Calculations on SrHfO3 in Pnma with a learned potential, quasi-harmonic to first order, on a structure that the potential relaxed and DFT didn't yield a MLIP-predicted CLTE at T = 300 K, averaged over the three axes of 7.4 10⁻⁶/K, a mean α_L (ML potential, 300–1000 K) of 8.4 10⁻⁶/K, a MLIP-predicted mode-averaged Gruneisen parameter at T = 300 K of 1.49, a thermal pressure coefficient at 300 K from a machine-learning potential of 3.71 MPa/K, an α_a(300 K) from a machine-learned interatomic potential of 1.7 10⁻⁶/K and a linear thermal expansivity parallel to b at T = 300 K (machine-learned force field) of 9.4 10⁻⁶/K. In experiments on it, the linear thermal expansion coefficient is 11.3 10⁻⁶/K (mean coefficient, undoped, dilatometry and HT-XRD) and the linear thermal expansion coefficient is 11.3 10⁻⁶/K (orthorhombic perovskite, ceramic, 300 to 1100 K, average linear, high-temperature X-ray diffraction).
Calculations on YThSbAs in R3m (spin-orbit: if heavy) with Ziman's formula (on r2SCAN's electron-phonon coupling, with PBEsol's spin-orbit correction) yield a d ln ρ_e-ph/dT at T = 300 K (r2SCAN, SOC-corrected where applicable) of 0.352 % per K.
Calculations on a (10-17)-oriented surface of Ti2WB2C2 in R-3m with r2SCAN yield an E_surf of 1.85 J/m2.
Calculations on NaRhGe2O6 in P-31m (temperature: 300) with Boltzmann equation in PET-MAD, on a structure that the potential relaxed and DFT didn't yield a Γ_4ph/Γ_total of heat-carrying modes (300 K, BTE, ML potential) of 12.6 %, a κ-weighted median phonon MFP (MLIP, BTE, 300 K) of 10.4 nm, an a-axis lattice thermal conductivity at 300 K (BTE, machine-learned potential) of 7.67 W/m-K, a MLIP-BTE κ_l ∥ b at 300 K of 7.67 W/m-K and a κ_L along c at 300 K (MLIP-BTE) of 0.70 W/m-K.
Calculations on the (100) surface of Li2LaGaSe4 in I-42m with r2SCAN yield an E_surf of 0.41 J/m2.
Calculations on Cs2Nb(O2)F5 in Fmm2 with r2SCAN+rVV10 yield a calculated band-gap energy of 3.23 eV.
Calculations on CuHgZnAlTe4 in I-4 with r2SCAN+rVV10 yield a net magnetic moment μ of 0.00 μB per atom.
Calculations on MgCd2As2 in I4_1/acd with HSE06 yield a calculated smallest direct gap of 0.84 eV.
Calculations on SrHf3C2N2 in R-3m with r2SCAN yield a ΔH_f of -1.32 eV atom⁻¹.
Calculations on Cd2Si3Se7S in Cm with r2SCAN yield a crystal density of 3.79 g cm⁻³, an energy relative to competing phases of 22 meV/atom and an atomization energy per atom of 3.44 eV atom⁻¹.
Calculations on BaYMnH6 in F-43m with HSEsol yield a calculated band-gap energy of 1.96 eV.
With r2SCAN+rVV10, we obtain for Ta3Se2 in I4/mmm a spectral bandwidth of optical hyperbolicity of 0.44 eV, a C* of 10, a L* of 76, a CIELAB red–green component of 0.00, a colour coordinate b* of 10 and a plasma energy (minimum over polarisation directions) of 1.46 eV.
Calculations on Ba2SrCaIn2Sb2O12 in P1 (wavelength: 266, thickness: 1200, diameter: 40, bias: 3, gap: HSE06, bands: semilocal) with AMSET (on r2SCAN's bands) yield an electron mobility in the photodiode of 64.1 cm2/V·s and a photodiode hole mobility μ_h of 3.1 cm2/V·s.
With r2SCAN, we obtain for fluorite-type LaH2 in Fm-3m a crystal density of 5.15 g cm⁻³, an energy relative to competing phases of -17 meV/atom, an atomization energy per atom of 3.61 eV atom⁻¹ and a density of states at the Fermi level of 0.31 per eV per atom. In the lab, it shows a density of 5.14 g/cm³ (fcc).
With r2SCAN+rVV10, we obtain for 1T-NbS2 a ΔH_f of -1.19 eV atom⁻¹. Measurements on NbS2 (phase not stated) find a formation enthalpy of -356 kJ/mol (298.15 K).
Calculations on YAs in P-6m2 with r2SCAN yield a crystal density of 5.34 g cm⁻³, an energy relative to competing phases of 336 meV/atom and a density of states at the Fermi level of 0.03 per eV per atom. As measured, YAs (phase not stated) has a density of 5.59 g/cm³ (cubic).
With r2SCAN, we obtain for the (310) surface of Ta3Nb in Pm-3n an electron work function of 3.96 eV.
Calculations on SrBi4Nb2O11Te in Pmc21 with r2SCAN yield a ΔH_f of -2.08 eV atom⁻¹.
With r2SCAN+rVV10, we obtain for a (203)-oriented surface of KSbS2 in C2/c an E_surf of 0.29 J/m2.
Calculations on NaGaSnO4 in Pnma with r2SCAN yield a ΔH_f of -1.94 eV atom⁻¹.
Calculations on Mn7Ti2O18 in C2/m with r2SCAN+U (remark: the magnetic order is undecided) yield a net magnetic moment μ of 0.56 μB per atom.
Calculations on MnPtGa in F-43m with r2SCAN, from the optical spectrum yield a free-carrier plasma frequency ω_p of 4.54 eV.
Calculations on Ga7GeAs3S4 in Pm with r2SCAN+rVV10 yield a shear modulus G of 38 GPa and a Young's modulus (Y) of 93 GPa.
Calculations on the (11-1) surface of HoYO2(O2) in Cm with r2SCAN yield an E_surf of 1.02 J/m2.